DFT results

- TiTaC₂ [P4/mmm, No. 123], point defect Nb_Ta, 1/8 substitution: PBE ΔE_sub 0.17 eV